{"compound": "InGaZnO4", "space_group": "P2/m, #10", "system": "Zn antisite on the In site, Ga and Zn ordered in rows, charge 0, spin 1/2, on the In site with 6 O at a mean 2.19 Å, about C2h symmetry, nucleus: Zn with 6 O at 2.04 to 2.29 Å, part of the defect, 2.04 Å from the atom with the most spin", "method": "HSE06", "remark": "the isotropic part lacks core polarization", "zinc-67 hyperfine interaction along the principal axis of weakest coupling [MHz]": -83.5, "⁶⁷Zn principal hyperfine coupling constant (intermediate in magnitude) [MHz]": -83.9, "⁶⁷Zn HFC tensor eigenvalue of greatest magnitude [MHz]": -129}
{"compound": "ZnO", "system": "Zn vacancy, charge 0, spin 1, about Cs symmetry, nucleus: Zn with 4 O at 1.93 to 2.01 Å, 2.01 Å from the atom with the most spin, mean of 2 alike", "method": "HSE06", "remark": "the isotropic part lacks core polarization", "zinc-67 hyperfine interaction along the principal axis of weakest coupling [MHz]": -6.88, "⁶⁷Zn principal hyperfine coupling constant (intermediate in magnitude) [MHz]": -9.95, "⁶⁷Zn HFC tensor eigenvalue of greatest magnitude [MHz]": -10.3}